Computed values

According to hybrid DFT (HSE06), the (1 0 1) surface of Ti4FeZn (space group P4/mmm) (11.3 Å film) (remark: doubtful: it includes the strain energy of another functional's geometry) has a γ_surf of 2.50 J m-2.
At the hybrid DFT (HSE06) level, the (11-20) surface of BaNiCu2 (space group R3m) (8.3 Å film) (remark: doubtful: it includes the strain energy of another functional's geometry) shows a γ_surf of 0.77 J m-2.